When Ca-deficient perovskite CaTiO3 with 1 Ca-site vacancy and 2 Ca-site Bi per 8 f.u. (most stable configuration found, fully relaxed, Pm symmetry, pseudocubic a ≤ b ≤ c, clamped single-domain values at 0 K) is calculated with r2SCAN+rVV10 with PBEsol's Born charges and ε∞ (remark: this method missed its lab check; the perovskite cell's tilts and polarity may come from its cation order; the cell is polar, so this may be a frozen ferroelectric's response; r2SCAN+rVV10 overestimates undoped CaTiO3's permittivity), the isotropic average of the static dielectric tensor is 172, the ε_a(0) is 202, the static dielectric constant along b is 197 and the zero-frequency relative permittivity for E ∥ c is 117.

When monoclinic (P21/c) Hf0.5Zr0.5O2 with N on 3.12% of the anion sites and compensating vacancies on 1.56% of the O sites (clamped to the polar phase's (111) plane at -2% biaxial strain, in its own lowest orientation, one quasi-random Hf16Zr16O61N2 cell) is calculated with r2SCAN+rVV10 (remark: not checked against measurements; the monoclinic phase is strongly distorted), the orientationally averaged static dielectric constant, clamped cell is 21.5, the static permittivity normal to the film at fixed strain, with its long axis at about 55° to the film's normal, its twofold axis at about 55° to the film's normal and the normal within its acute angle is 20.5, the average ion-clamped dielectric constant ε_∞ is 4.81, the lowest principal static dielectric constant at constant strain is 16.5, the intermediate principal value of the clamped static dielectric tensor is 21.3 and the largest principal static dielectric constant at fixed strain is 26.7.